crystal  symmetry  case  measured  method  result
ZrO2(100) surface  P42/nmc, no. 137  slab thickness = 5.4 Å  ZrO2 (tetragonal, P42/nmc): mean surface energy = 0.9 J/m² (nanostructure, surface enthalpy, nanocrystalline samples, area from XRD crystallite size, oxide melt solution calorimetry)  DFT (PBEsol)  surface energy 1.8 J/m2
WC-type MoN  P-6m2  (11-20) surface, 5.7 Å film  -  DFT (PBE)  density of states within about 0.2 eV of the Fermi level 0.475 states/eV per atom